DFT results

[r2SCAN+rVV10] rhombohedral Cs2Sb6Th5 in R-3m: mean surface energy of the equilibrium shape = 0.28 J/m², share of the equilibrium shape on its main form of face = 71 %, flatness of the equilibrium shape = 5, elongation of the equilibrium shape = 1, formation energy of a 5 nm particle = -0.810 eV per atom